Task: estimate the DFT-LDA result for Ge₂Pb [P3̄m1, No. 164].
Answer: lowest ω_opt(Γ) (< 0 if imaginary) 30.85 cm⁻¹

Task: estimate the DFT (r2SCAN) result for AgCu₂Ga [F4̄3m, No. 216] (on the lattice of AgCu2Al).
Answer: DOS near EF (about ±0.2 eV) 0.254 states/eV per atom and average band velocity magnitude at EF 12.77 10⁵ m/s